Simulation summary

gas-phase reaction SeMeBr → SeMe + Br
functional: a collision-limit estimate on CCSD(T)//PBE0-D3(BJ)
remark: not checked against measurements
common logarithm of an upper bound on the high-pressure-limit rate constant in s⁻¹ at 200 °C: -7.4
common logarithm of an upper bound on the high-pressure-limit rate constant in s⁻¹ at 300 °C: -3.4
common logarithm of an upper bound on the high-pressure-limit rate constant in s⁻¹ at 400 °C: -0.5

the gas-phase reaction CuCp(vtms) → CuCp + SiMe3(vinyl), vtms: vinyltrimethylsilane
functional: a collision-limit estimate on ωB97M(2)//PBE0-D3(BJ)
remark: not checked against measurements
common logarithm of an upper bound on the high-pressure-limit rate constant in s⁻¹ at 200 °C: -4.7
common logarithm of an upper bound on the high-pressure-limit rate constant in s⁻¹ at 300 °C: -0.5
common logarithm of an upper bound on the high-pressure-limit rate constant in s⁻¹ at 400 °C: 2.4

the gas-phase reaction CrO2(NEt2)2 → CrO2(NEt2) + NEt2
functional: a collision-limit estimate on PBE0-D3(BJ)
remark: not checked against measurements
common logarithm of an upper bound on the high-pressure-limit rate constant in s⁻¹ at 200 °C: -2.9
common logarithm of an upper bound on the high-pressure-limit rate constant in s⁻¹ at 300 °C: 1.3
common logarithm of an upper bound on the high-pressure-limit rate constant in s⁻¹ at 400 °C: 4.2

gas-phase reaction YCl2(OtBu) → YCl2 + OtBu
functional: a collision-limit estimate on ωB97M-V//PBE0-D3(BJ)
remark: not checked against measurements
common logarithm of an upper bound on the high-pressure-limit rate constant in s⁻¹ at 200 °C: -37.1
common logarithm of an upper bound on the high-pressure-limit rate constant in s⁻¹ at 300 °C: -27.4
common logarithm of an upper bound on the high-pressure-limit rate constant in s⁻¹ at 400 °C: -20.5

the gas-phase reaction La(acnac)3 → La(acnac)2 + acnac, acnac: 4-methylamino-3-penten-2-onato
functional: a collision-limit estimate on PBE0-D3(BJ)
remark: not checked against measurements; the functionals disagree widely
common logarithm of an upper bound on the high-pressure-limit rate constant in s⁻¹ at 200 °C: -28.0
common logarithm of an upper bound on the high-pressure-limit rate constant in s⁻¹ at 300 °C: -19.5
common logarithm of an upper bound on the high-pressure-limit rate constant in s⁻¹ at 400 °C: -13.5

gas-phase reaction [Ca(OEt)2]2 → 2 Ca(OEt)2
functional: a collision-limit estimate on PBE0-D3(BJ)
remark: not checked against measurements
common logarithm of an upper bound on the high-pressure-limit rate constant in s⁻¹ at 200 °C: -5.5
common logarithm of an upper bound on the high-pressure-limit rate constant in s⁻¹ at 300 °C: -0.8
common logarithm of an upper bound on the high-pressure-limit rate constant in s⁻¹ at 400 °C: 2.5

gas-phase reaction SiCl2(NH2Me) → SiCl2 + MeNH2
functional: a collision-limit estimate on ωB97M-V//PBE0-D3(BJ)
remark: not checked against measurements
common logarithm of an upper bound on the high-pressure-limit rate constant in s⁻¹ at 200 °C: 6.3
common logarithm of an upper bound on the high-pressure-limit rate constant in s⁻¹ at 300 °C: 8.3
common logarithm of an upper bound on the high-pressure-limit rate constant in s⁻¹ at 400 °C: 9.7

the gas-phase reaction P(OtBu)3 → P(OtBu)2 + OtBu
functional: a collision-limit estimate on CCSD(T)//PBE0-D3(BJ)
remark: not checked against measurements
common logarithm of an upper bound on the high-pressure-limit rate constant in s⁻¹ at 200 °C: -21.7
common logarithm of an upper bound on the high-pressure-limit rate constant in s⁻¹ at 300 °C: -14.3
common logarithm of an upper bound on the high-pressure-limit rate constant in s⁻¹ at 400 °C: -9.0

gas-phase reaction ZrCl3(NHiPr) → ZrCl3 + NHiPr
functional: a collision-limit estimate on ωB97M-V//PBE0-D3(BJ)
remark: not checked against measurements
common logarithm of an upper bound on the high-pressure-limit rate constant in s⁻¹ at 200 °C: -24.4
common logarithm of an upper bound on the high-pressure-limit rate constant in s⁻¹ at 300 °C: -16.7
common logarithm of an upper bound on the high-pressure-limit rate constant in s⁻¹ at 400 °C: -11.3

gas-phase reaction WF3Cl3 → WF3Cl2 + Cl
functional: a collision-limit estimate on ωB97M(2)//PBE0-D3(BJ)
remark: not checked against measurements
common logarithm of an upper bound on the high-pressure-limit rate constant in s⁻¹ at 200 °C: -10.7
common logarithm of an upper bound on the high-pressure-limit rate constant in s⁻¹ at 300 °C: -5.8
common logarithm of an upper bound on the high-pressure-limit rate constant in s⁻¹ at 400 °C: -2.3

gas-phase reaction HfI(NMe2)3 → HfI(NMe2)2 + NMe2
functional: a collision-limit estimate on ωB97M(2)//PBE0-D3(BJ)
remark: not checked against measurements
common logarithm of an upper bound on the high-pressure-limit rate constant in s⁻¹ at 200 °C: -25.4
common logarithm of an upper bound on the high-pressure-limit rate constant in s⁻¹ at 300 °C: -17.4
common logarithm of an upper bound on the high-pressure-limit rate constant in s⁻¹ at 400 °C: -11.7

gas-phase reaction GeF4(OH2) → GeF4 + H2O
functional: a collision-limit estimate on CCSD(T)//PBE0-D3(BJ)
remark: not checked against measurements; at the collision or kT/h limit
common logarithm of an upper bound on the high-pressure-limit rate constant in s⁻¹ at 200 °C: 13.0
common logarithm of an upper bound on the high-pressure-limit rate constant in s⁻¹ at 300 °C: 13.1

gas-phase reaction TaF4(OEt) → TaF3(OEt) + F
functional: a collision-limit estimate on CCSD(T)//PBE0-D3(BJ)
remark: not checked against measurements
common logarithm of an upper bound on the high-pressure-limit rate constant in s⁻¹ at 200 °C: -47.9
common logarithm of an upper bound on the high-pressure-limit rate constant in s⁻¹ at 300 °C: -36.5
common logarithm of an upper bound on the high-pressure-limit rate constant in s⁻¹ at 400 °C: -28.5

gas-phase reaction [Al(OMe)3]2 → 2 Al(OMe)3
functional: a collision-limit estimate on CCSD(T)//PBE0-D3(BJ)
remark: not checked against measurements
common logarithm of an upper bound on the high-pressure-limit rate constant in s⁻¹ at 200 °C: -10.1
common logarithm of an upper bound on the high-pressure-limit rate constant in s⁻¹ at 300 °C: -5.0
common logarithm of an upper bound on the high-pressure-limit rate constant in s⁻¹ at 400 °C: -1.3

gas-phase reaction RuF → Ru + F
functional: a collision-limit estimate on r2SCAN-D4//PBE0-D3(BJ)
remark: not checked against measurements; spin-orbit coupling is treated only roughly
common logarithm of an upper bound on the high-pressure-limit rate constant in s⁻¹ at 200 °C: -29.9
common logarithm of an upper bound on the high-pressure-limit rate constant in s⁻¹ at 300 °C: -22.0
common logarithm of an upper bound on the high-pressure-limit rate constant in s⁻¹ at 400 °C: -16.4

gas-phase reaction SeEtCl → SeCl + Et
functional: a collision-limit estimate on ωB97M(2)//PBE0-D3(BJ)
remark: not checked against measurements
common logarithm of an upper bound on the high-pressure-limit rate constant in s⁻¹ at 200 °C: -10.6
common logarithm of an upper bound on the high-pressure-limit rate constant in s⁻¹ at 300 °C: -5.5
common logarithm of an upper bound on the high-pressure-limit rate constant in s⁻¹ at 400 °C: -1.9

gas-phase reaction GeCl(OiPr)3 → GeCl(OiPr)2 + OiPr
functional: a collision-limit estimate on ωB97M-V//PBE0-D3(BJ)
remark: not checked against measurements
common logarithm of an upper bound on the high-pressure-limit rate constant in s⁻¹ at 200 °C: -20.6
common logarithm of an upper bound on the high-pressure-limit rate constant in s⁻¹ at 300 °C: -13.3
common logarithm of an upper bound on the high-pressure-limit rate constant in s⁻¹ at 400 °C: -8.2

gas-phase reaction TaF4(NHMe) → TaF4 + NHMe
functional: a collision-limit estimate on ωB97M(2)//PBE0-D3(BJ)
remark: not checked against measurements
common logarithm of an upper bound on the high-pressure-limit rate constant in s⁻¹ at 200 °C: -24.1
common logarithm of an upper bound on the high-pressure-limit rate constant in s⁻¹ at 300 °C: -16.6
common logarithm of an upper bound on the high-pressure-limit rate constant in s⁻¹ at 400 °C: -11.3

gas-phase reaction TaF5(NH3) → TaF5 + NH3
functional: a collision-limit estimate on PBE0-D3(BJ)
remark: not checked against measurements
common logarithm of an upper bound on the high-pressure-limit rate constant in s⁻¹ at 200 °C: 3.8
common logarithm of an upper bound on the high-pressure-limit rate constant in s⁻¹ at 300 °C: 6.1
common logarithm of an upper bound on the high-pressure-limit rate constant in s⁻¹ at 400 °C: 7.7

gas-phase reaction Sr(C5Me5)2 → Sr(C5Me5) + C5Me5
functional: a collision-limit estimate on ωB97M-V//PBE0-D3(BJ)
remark: not checked against measurements
common logarithm of an upper bound on the high-pressure-limit rate constant in s⁻¹ at 200 °C: -16.9
common logarithm of an upper bound on the high-pressure-limit rate constant in s⁻¹ at 300 °C: -10.4
common logarithm of an upper bound on the high-pressure-limit rate constant in s⁻¹ at 400 °C: -5.8

the gas-phase reaction Se(OH)2 → Se(OH) + OH
functional: a collision-limit estimate on ωB97M-V//PBE0-D3(BJ)
remark: not checked against measurements
common logarithm of an upper bound on the high-pressure-limit rate constant in s⁻¹ at 200 °C: -13.5
common logarithm of an upper bound on the high-pressure-limit rate constant in s⁻¹ at 300 °C: -8.0
common logarithm of an upper bound on the high-pressure-limit rate constant in s⁻¹ at 400 °C: -4.2

gas-phase reaction Si(CH2SiMe3)Cl3 → SiCl3 + CH2SiMe3
functional: a collision-limit estimate on ωB97M(2)//PBE0-D3(BJ)
remark: not checked against measurements
common logarithm of an upper bound on the high-pressure-limit rate constant in s⁻¹ at 200 °C: -24.2
common logarithm of an upper bound on the high-pressure-limit rate constant in s⁻¹ at 300 °C: -16.4
common logarithm of an upper bound on the high-pressure-limit rate constant in s⁻¹ at 400 °C: -10.9

gas-phase reaction GeMe3(SiMe3) → GeMe3 + SiMe3
functional: a collision-limit estimate on CCSD(T)//PBE0-D3(BJ)
remark: not checked against measurements
common logarithm of an upper bound on the high-pressure-limit rate constant in s⁻¹ at 200 °C: -15.8
common logarithm of an upper bound on the high-pressure-limit rate constant in s⁻¹ at 300 °C: -9.7
common logarithm of an upper bound on the high-pressure-limit rate constant in s⁻¹ at 400 °C: -5.4

gas-phase reaction [TaI5]2 → 2 TaI5
functional: a collision-limit estimate on PBE0-D3(BJ)
remark: not checked against measurements
common logarithm of an upper bound on the high-pressure-limit rate constant in s⁻¹ at 200 °C: 11.7